DFT results

Compound, Theory, Modulus of rigidity (Hill average) [GPa], VRH Young's modulus [GPa], ΔH_mix relative to InSb (F-43m) and GaSb (F-43m) [meV/atom], νH, Polycrystalline longitudinal elastic wave velocity vl [km/s], S-wave velocity of the polycrystalline material [km/s]
CuAu-ordered InGaSb2, PET-OMAD-S (machine-learned potential), 22.84, 58.12, 14.22, 0.272, 3.597, 2.013